hybrid DFT (HSE06) run on tetragonal Cu₄CrSe₄ in I4̄2m, #121, In atom occupying a Cr lattice site (In(Cr)), sublattice concentration 1/4 finished: total magnetic moment per cell = 5.1 Bohr magnetons, maximum atom-resolved spin moment = 3.110 Bohr magnetons